Simulation summary

YbSi3 [I4/mmm], neutral interstitial boron, Yb-rich case, periodic cell with 64 atoms | r2SCAN+D3(BJ) | energy of formation: 1.60 eV